Task: estimate the r²SCAN+rVV10 result for a shorted capacitor of polar (Pca21) Hf0.5Zr0.5O2 (001) on Ti-ended TiN(111) and under Ir(111) (8 cation planes thick, ordered alloy, rock-salt TiN and fcc Ir strained to fit the film, abrupt single-domain model, polarization counted from cubic fluorite, polarized away from the top interface, planes counted from the interface that the polarization points away from) (remark: not checked against measurements; the top electrode is strained by up to 6.9%; the film became distorted at an interface).
Answer: average cation Bader charge in cation layer 7 2.55 e and average cation Bader charge in cation layer 8 2.00 e

Task: estimate the r²SCAN+rVV10 result for a shorted MIM capacitor with a wurtzite AlN(0001) dielectric and Pt(111) electrodes (8 cation planes thick, fcc Pt strained to fit the film, abrupt single-domain model, with 1 N added for each outermost cation at its top interface, polarized toward the top interface, planes counted from the interface that the polarization points away from) (remark: not checked against measurements; an electrode reconstructed).
Answer: average cation Bader charge in cation layer 7 2.40 e and average cation Bader charge in cation layer 8 2.40 e

Q: What does r²SCAN+rVV10 give for a polar orthorhombic Hf0.5Zr0.5O2(001) thin film (space group Pca2_1) with silicon-terminated CoSi2(001) top and bottom electrodes shorted together (8 cation planes thick, ordered alloy, fluorite-type CoSi2 strained to fit the film, abrupt single-domain model, polarization counted from cubic fluorite, with 1/2 O removed and 1/2 N added for each outermost cation at its top interface, polarized away from the top interface, planes counted from the interface that the polarization points away from) (remark: not checked against measurements; the electrode is strained by up to 5.1%)?
A: The average cation Bader charge in cation layer 7 is 2.66 e and the average cation Bader charge in cation layer 8 is 2.30 e.

Q: What does r²SCAN+rVV10 give for a shorted capacitor of polar (Pca21) Hf0.5Zr0.5O2 (001) on Ti-ended TiN(111) and under Mo(110) (8 cation planes thick, ordered alloy, rock-salt TiN and bcc Mo strained to fit the film, abrupt single-domain model, polarization counted from cubic fluorite, polarized away from the top interface, planes counted from the interface that the polarization points away from) (remark: not checked against measurements; the film became distorted at an interface)?
A: The average cation Bader charge in cation layer 7 is 2.54 e and the average cation Bader charge in cation layer 8 is 1.97 e.